Calculations on [Zn(C2H7O7P2)(H2O)4]⁺ dissolved in water (octahedral, singlet, ligand bound by 2 phosphoryl O, protonated at alcohol O and phosphoryl O ×3; ligand, in any protonation state: 1-hydroxyethane-1,1-diphosphonate) with B3LYP-D4/C-PCM with no outer waters yield a shortest bond length from Zn to the ligand's phosphoryl O of 2.070 Å, a longest bond length from Zn to the ligand's phosphoryl O of 2.139 Å, a shortest bond length from Zn to water of 2.113 Å and a longest bond length from Zn to water of 2.223 Å.